Computed values

Task: estimate the MACE-MPA-0 (machine-learned potential) result for WMoRu5Ir (P1).
Answer: ΔHf -0.14 eV/atom

Q: What does MACE-MPA-0+D3(BJ) (machine-learned potential) give for Sr4Zn2N2AsP (Pm)?
A: The ΔHf is -0.88 eV/atom.

Q: What does PBEsol give for InGeP (No. 160)?
A: The ΔHf is 0.04 eV/atom.

Q: What does HSE06 give for TiMo2TaS8 (P-6m2) (remark: doubtful: it includes the strain energy of another functional's geometry)?
A: The ΔHf is -1.05 eV/atom.

Q: What does rev-vdW-DF2 give for Co₃Cu₅ (No. 99) (remark: doubtful: it includes the strain energy of another functional's geometry)?
A: The ΔHf is 0.11 eV/atom.

Q: What does PET-OMat-S (machine-learned potential) give for TiW₃C₂N₂ (No. 156)?
A: The ΔHf is -0.40 eV/atom.

Q: What does PBEsol give for Ti₄RuNiAl₆ (No. 44)?
A: The ΔHf is -0.46 eV/atom.

Q: What does LDA give for C₆H₈I₄Hg₂N₂ (No. 2) (remark: doubtful: it includes the strain energy of another functional's geometry)?
A: The ΔHf is -0.26 eV/atom.

Q: What does PET-OMat-S (machine-learned potential) give for HfPd₅Al₄ (No. 123)?
A: The ΔHf is -0.83 eV/atom.

Task: estimate the rev-vdW-DF2 result for Zr4Se5S3 (Pm) (remark: doubtful: it includes the strain energy of another functional's geometry).
Answer: ΔHf -1.48 eV/atom

Task: estimate the LDA result for Co₂B (No. 140) (remark: doubtful: it includes the strain energy of another functional's geometry).
Answer: ΔHf -0.29 eV/atom

Task: estimate the PBEsol result for HfTi₂S₆ (No. 12) (remark: doubtful: it includes the strain energy of another functional's geometry).
Answer: ΔHf -1.43 eV/atom